trigonal Pt2Ti13N12 [P-3m1, #164] by r2SCAN -> formation energy from the elements -1.81 eV per atom
monoclinic Ti5Pt2Cu3In3Sn2 [Cm, #8] by r2SCAN -> density 8.26 g/cm3, energy relative to competing phases 62 meV per atom, cohesive energy Ec 4.45 eV per atom